| Formula | Space group | Case | Method | Remark | Result |
|---|---|---|---|---|---|
| SiC | F-43m | Ta on Si's site at the perfect screw dislocation, Burgers vector 1/2⟨110⟩, line along ⟨110⟩, core structure: glide set, reconstructed with a double period, one defect per 12.3 Å of line | HSE06 on r2SCAN geometries | the same calculation in r2SCAN missed its lab check in Si | segregation energy to the dislocation with E<sub>F</sub> at VBM + 0.49 eV, sign chosen so that positive means attraction 1.23 eV; segregation energy to the dislocation with E<sub>F</sub> at VBM + 2.23 eV, sign chosen so that positive means attraction 1.49 eV |
| Si | Fd-3m | interstitial Ge at the 90° Shockley partial, Burgers vector 1/6⟨112⟩, line along ⟨110⟩, glide plane (111), core structure: glide set, with the single-period reconstruction, one defect per 15.4 Å of line | HSE06 on r2SCAN geometries | the same calculation in r2SCAN missed its lab check; the clean core has a lower form, which was corrected for | segregation energy to the dislocation with E<sub>F</sub> at VBM + 0.1 eV, sign chosen so that positive means attraction 1.07 eV; segregation energy to the dislocation with E<sub>F</sub> at VBM + 0.98 eV, sign chosen so that positive means attraction 2.29 eV |